crystal  space group  system  functional  remark  result
WC-type MoN  P-6m2  Mg-on-Mo substitution (Mg$_{\mathrm{Mo}}$), site fraction 1/27  r²SCAN+D3(BJ)-ATM  -  density of states within about 0.4 eV of the Fermi level 0.513 states/eV per atom
ScTaAl4  F-43m  La substituting for Sc, 1 in 4  MS1  -  density of states within about 0.4 eV of the Fermi level 0.322 states/eV per atom
Sn$_{2}$Ti$_{4}$CP  P-3m1  Si-on-C substitution (Si$_{\mathrm{C}}$), site fraction 1/4  r²SCAN  -  density of states within about 0.4 eV of the Fermi level 0.619 states/eV per atom
V2W  Fd-3m  Fe substituting for W, 25% Fe  r²SCAN  -  density of states within about 0.4 eV of the Fermi level 0.677 states/eV per atom; spin polarisation near the Fermi level 29.12 %; net spin moment of the cell 3.536 μB; largest spin moment on one atom 3.026 μB
Al$_{8}$Mo$_{2}$Ti  Cm  -  r²SCAN  -  density of states within about 0.4 eV of the Fermi level 0.404 states/eV per atom
Sn$_{7}$Nb$_{10}$  P-31m  Cd-on-Sn substitution (Cd$_{\mathrm{Sn}}$) (6-fold site), site fraction 1/14  MS1  -  density of states within about 0.4 eV of the Fermi level 0.563 states/eV per atom
Ni$_{2}$Pd$_{2}$Co  I4/mmm  neutral missing Pd atom (v$_{\mathrm{Pd}}$), cell size N$_{atoms}$ = 25  PBEsol  -  density of states within about 0.4 eV of the Fermi level 1.369 states/eV per atom; spin polarisation near the Fermi level -67.36 %; net spin moment of the cell 19.32 μB; largest spin moment on one atom 1.977 μB
ScZn4Ga2  P2/m  -  r²SCAN  -  density of states within about 0.4 eV of the Fermi level 0.289 states/eV per atom
Sn$_{3}$Lu$_{5}$O  Fmmm  N-on-O substitution (N$_{\mathrm{O}}$), site fraction 1/4  rev-vdW-DF2  -  density of states within about 0.4 eV of the Fermi level 0.564 states/eV per atom
RhSr$_{3}$N$_{3}$  P6$_{3}$/m  Ga-on-Rh substitution (Ga$_{\mathrm{Rh}}$), site fraction 1/4  v2-sregTM  -  density of states within about 0.4 eV of the Fermi level 0.579 states/eV per atom
FeCo5Ge3  P63/mcm  neutral Ge-on-Fe antisite, 36-atom cell  r²SCAN  -  density of states within about 0.4 eV of the Fermi level 0.664 states/eV per atom; spin polarisation near the Fermi level -52.15 %; net spin moment of the cell 27.34 μB; largest spin moment on one atom 2.775 μB
h-Al$_{2}$Ti  -  In-on-Ti substitution (In$_{\mathrm{Ti}}$), site fraction 1/12  vdW-DF  -  density of states within about 0.4 eV of the Fermi level 0.511 states/eV per atom
Al$_{4}$ZnFe$_{3}$  P4/mmm  Hg-on-Zn substitution (Hg$_{\mathrm{Zn}}$), site fraction 1/4  TM  doubtful  density of states within about 0.4 eV of the Fermi level 0.630 states/eV per atom; spin polarisation near the Fermi level 4.90 %; net spin moment of the cell 6.454 μB; largest spin moment on one atom 2.079 μB
Al$_{4}$AuPt$_{3}$Y$_{2}$  P-4m2  -  HSE06  -  density of states within about 0.4 eV of the Fermi level 0.473 states/eV per atom
Pd$_{6}$ScSb  P4/mmm  neutral missing Sc atom (v$_{\mathrm{Sc}}$), cell size N$_{atoms}$ = 32  r²SCAN+D3(BJ)-ATM  -  density of states within about 0.4 eV of the Fermi level 0.485 states/eV per atom
V$_{2}$Hf$_{2}$C$_{3}$  C2/m  -  vdW-DF3-opt2  -  density of states within about 0.4 eV of the Fermi level 0.422 states/eV per atom
Sc4AsS2  Cmcm  -  vdW-DF2  -  density of states within about 0.4 eV of the Fermi level 0.638 states/eV per atom
Y3Zn2Al3  Cmcm  neutral Al-on-Y antisite (next to 5 Al, 6 Y and 4 Zn), 48-atom cell  r²SCAN+D3(BJ)-ATM  -  density of states within about 0.4 eV of the Fermi level 0.563 states/eV per atom
Hf3Zr2N5  Cm  neutral N vacancy (site 3 of 5), 30-atom cell  r²SCAN+SOC  -  density of states within about 0.4 eV of the Fermi level 0.333 states/eV per atom
ZnCuIrSr  R3m  neutral missing Sr atom (v$_{\mathrm{Sr}}$), cell size N$_{atoms}$ = 32  r²SCAN+SOC  -  density of states within about 0.4 eV of the Fermi level 0.435 states/eV per atom
Cu$_{2}$Mg  P6$_{3}$/mmc  neutral missing Cu atom (v$_{\mathrm{Cu}}$) (site 1 of 2), cell size N$_{atoms}$ = 36  HSEsol  -  density of states within about 0.4 eV of the Fermi level 0.301 states/eV per atom
TiTaAl4  Cmcm  -  HSE06  -  density of states within about 0.4 eV of the Fermi level 0.339 states/eV per atom
Ni$_{4}$Zr$_{3}$Si$_{2}$  P31m  neutral missing Ni atom (v$_{\mathrm{Ni}}$) (12-fold site), cell size N$_{atoms}$ = 27  BEEF-vdW  -  density of states within about 0.4 eV of the Fermi level 0.789 states/eV per atom
FeMnScB$_{2}$  I-4m2  neutral Mn antisite on the Sc site (Mn$_{\mathrm{Sc}}$), cell size N$_{atoms}$ = 25  r²SCAN  -  density of states within about 0.4 eV of the Fermi level 0.450 states/eV per atom; spin polarisation near the Fermi level -4.37 %; net spin moment of the cell 20.54 μB; largest spin moment on one atom 3.679 μB